First-principles data

With DFT (r2SCAN), we obtain for CaIn [Pm-3m] a bulk modulus B0 of 38 GPa.
Calculations on Ti5ON4 [I4/m] with DFT-PBE yield a bulk modulus B0 of 257 GPa.
With r2SCAN+rVV10, we obtain for K2NiF4 [I4/mmm] a bulk modulus B0 of 59 GPa. Experimentally, it has a bulk modulus of 56.3 GPa (powder, 300 K, Murnaghan fit, X-ray diffraction).
With DFT (r2SCAN), we obtain for Ti5Mo5Ge2B4 [I4] a bulk modulus B0 of 221 GPa.